Calculated properties

1. PMCA Cu$_2$ZnSnS$_4$, 300 K: DFT-r2SCAN cutoff frequency for 50% of the phonon heat transport in 100 nm grains 56 1/cm, cutoff frequency for 90% of the phonon heat transport in 100 nm grains 110 1/cm
2. delafossite CuFeO$_2$ in R$\bar{3}$m, No. 166, 600 K: r2SCAN+U cutoff frequency for 50% of the phonon heat transport in 100 nm grains 121 1/cm, cutoff frequency for 90% of the phonon heat transport in 100 nm grains 274 1/cm
3. LaGaOSe$_2$ in Pca2$_1$, No. 29, 600 K: DFT-r2SCAN cutoff frequency for 50% of the phonon heat transport in 100 nm grains 54 1/cm, cutoff frequency for 90% of the phonon heat transport in 100 nm grains 271 1/cm
4. CuMnO2 in C2/m, at 300 K: r2SCAN+U cutoff frequency for 50% of the phonon heat transport in 100 nm grains 130 1/cm, cutoff frequency for 90% of the phonon heat transport in 100 nm grains 294 1/cm
5. ZnInCrS4 in Imma, at 600 K: DFT-r2SCAN cutoff frequency for 50% of the phonon heat transport in 100 nm grains 56 1/cm, cutoff frequency for 90% of the phonon heat transport in 100 nm grains 185 1/cm
6. BaMn2Sb2 in I4/mmm, at 300 K: r2SCAN+rVV10 cutoff frequency for 50% of the phonon heat transport in 100 nm grains 55 1/cm, cutoff frequency for 90% of the phonon heat transport in 100 nm grains 126 1/cm
7. SrCa2WN4 in Pmn21, at 300 K: DFT-r2SCAN cutoff frequency for 50% of the phonon heat transport in 100 nm grains 69 1/cm, cutoff frequency for 90% of the phonon heat transport in 100 nm grains 177 1/cm
8. MgNiTi2O6 in R3, at 300 K: r2SCAN+U cutoff frequency for 50% of the phonon heat transport in 100 nm grains 111 1/cm, cutoff frequency for 90% of the phonon heat transport in 100 nm grains 263 1/cm